compound  symmetry  observed  theory  result
Lu1 Sc5 Te10 Tl2(30-2) surface  Pm  -  r2SCAN meta-GGA  surface energy γ 0.27 J m⁻²
As1 Sc1 Te3  Pnma  -  HSE06 hybrid DFT  calculated smallest valence-to-conduction band separation at the same k-point 0.81 eV
Cu2ZnGeO4  P2/m  -  r2SCAN meta-GGA  formation energy per atom -1.26 eV per atom
Be1 Te3 Zn2  Cmc21  -  HSE06 hybrid DFT  formation energy per atom -0.57 eV per atom
orthorhombic lutetium chromite  -  -  r2SCAN+U  formation energy per atom -3.19 eV per atom
As2 Ba2 Zn1  Ibam  -  HSE06 hybrid DFT  calculated energy band gap 1.21 eV
Cr3 Na5 O6  R-3m  -  r2SCAN meta-GGA  ρ_calc 3.50 g/cc; formation energy ΔEcp relative to the most competing phases 61 meV atom⁻¹; cohesive energy 4.25 eV per atom; DOS at EF 0.05 per eV per atom
vanadium monoxide  Cmcm  VO (Fm-3m): formation enthalpy -432 kJ/mol (298 K)  r2SCAN+U  formation energy per atom -2.09 eV per atom